Calculated properties

Crystal & Space group & Case & Theory & Specific surface energy [J m⁻²] \\
\hline
monoclinic CsYW₂O₈ (cesium yttrium tungsten oxide) & C2/c & (021) slab & r²SCAN & 0.74 \\
MgGa2Te2Se2 & C2 & (110) surface & r2SCAN+rVV10 & 0.55 \\
orthorhombic Ba₃SiS₅(210) surface & Pnma & - & r²SCAN & 0.46 \\
orthorhombic MgGeN₂(010) surface & - & - & r²SCAN & 1.87 \\
monoclinic Cu₂NiSiO₅(201) surface & C2/m & - & r2SCAN+U & 1.02 \\
hexagonal NaBeSb (sodium beryllium antimonide) & P6₃/mmc & (0001) slab & r²SCAN & 0.45 \\
tetragonal Ba₁₅Cu₃₂GeO₃₂(103) surface & I4̄m2 & - & r²SCAN & 0.65 \\
hexagonal Ba₃OsN₃ (barium osmium nitride) & P6₃/m & (101̄1) slab & r²SCAN & 0.62 \\